DFT results

Mg3Y2CuAu [Amm2] | DFT (r2SCAN) | calculated density 5.218 g/cm³ | mean NN distance 2.881 Å | a 3.547 Å | length of lattice vector b 4.451 Å | lattice parameter c 20.61 Å | mean bond length at the Cu site for 9-fold coordination 2.890 Å
Cu2Ag7 [R-3], V_Ag^× center (next to 6 Ag and 6 Cu), Cu-rich environment, 36 atoms per supercell | hybrid DFT (HSE06) (remark: doubtful: it includes the strain energy of another functional's geometry) | defect formation energy 0.9 eV
Ni5Fe4Mn [P4/m], (110)-oriented surface, d_slab = 3.9 Å | DFT (r2SCAN) | density of states within about 0.2 eV of the Fermi energy 0.676 states/eV per atom | spin polarisation near the Fermi level -53.67 % | largest local spin magnetic moment μ_spin 3.649 μB
chalcopyrite silver indium telluride, Sc_Ag center, substituted fraction x = 1/8 | DFT (r2SCAN) | a 6.548 Å | lattice parameter c 12.99 Å | average of the 4 shortest interatomic distances from the doping site 2.800 Å | volume change per atom 2.046 %
AgRaSF [P4/nmm], Hg_Ag center, substituted fraction x = 1/8 | N12 | ΔE_sub 1.0 eV
cadmium telluride [Pbca], (010)-oriented surface, d_slab = 13.8 Å | WC | ionization potential (IP) 5.3 eV; vs experiment: CdTe (F-43m): ionisation energy = 5.7 eV
Cd3SbBr3 [Pm], Li_Cd center (site 1 of 3), substituted fraction x = 1/12 | WC (remark: doubtful: it includes the strain energy of another functional's geometry) | ΔE_sub -1.3 eV
TiCoPdGa [I-4m2], Ge substituting for Ga, 1 in 8 | hybrid DFT (HSE06) | density of states within about 0.4 eV of the Fermi energy 0.445 states/eV per atom
Au3Co2Hf3 [P-62m], Li_Au center, substituted fraction x = 1/9 | MACE-MPA-0 (machine-learned potential) | ΔE_sub 0.9 eV
Al4Cu3AgLa2 [P-4m2], La_Al^× center (site 1 of 3), 30-atom supercell | DFT (r2SCAN) | mean outward relaxation of the nearest neighbours around the defect 0.241 Å | displacement d_max of the most displaced host atom 0.246 Å
Mo3V2Nb4 [P-3m1], (10-10)-oriented surface, d_slab = 3.9 Å | hybrid DFT (HSE06) | work function Φ 4.1 eV
ordered Cs2CaCl2I1.5Br0.5 [Amm2] | DFT-PBEsol | formation energy per atom -2.1 eV/atom
ordered Zr0.6Ti0.4N [I4/mmm], (001)-oriented surface, d_slab = 11.1 Å | DFT-PBEsol (remark: doubtful) | density of states within about 0.2 eV of the Fermi energy 0.440 states/eV per atom
ZrSiS4 [P2/m] | DFT (LDA) | atomic volume 19 Å^3/atom
OsBeSi [I4mm] | SG4 | compression modulus 261 GPa
potassium difluoroiodate [Pca2_1], (100)-oriented surface, d_slab = 12.4 Å | DFT-PBEsol | ionization potential (IP) 6.3 eV
La7Bi2SbN2 [I4/mmm], neutral La vacancy (site 1 of 3), 24-atom cell, from the pure elements | r2SCAN+D4 | defect formation energy 0.4 eV
GaCuZrSe3 [Cmcm], (010)-oriented surface, d_slab = 13.4 Å | hybrid DFT (HSE06) | computed E_gap 1.1 eV
NaH3PNO3 [P6_3], Cd_Na center, substituted fraction x = 1/6 | DFT-PBEsol | computed width of the largest electronic gap close to EF 3.232 eV | computed E_LUMO − E_HOMO 0.226 eV
Ba2ZnIn [Fm-3m], (110) surface, 11.6 Å film | DFT (r2SCAN) | work function Φ 2.6 eV
ZnCaBaP2 [Cmc2_1] | optPBE-vdW | computed minimum direct band gap 0.852 eV
Ga2PdBa2, (001)-oriented slab, thickness: approx. 11 Å, indexing: ordered cell, substitution: Al for outermost Ga | MVS | density of states within about 0.2 eV of the Fermi energy 0.765 states/eV per atom
In3Ag8 [C2/m], (100)-oriented surface, d_slab = 13.5 Å | OFR2 | work function Φ 4.1 eV
V2Ga2O7 [C2/m], (010)-oriented surface, d_slab = 8.5 Å | HISS | largest local spin magnetic moment μ_spin 0.819 μB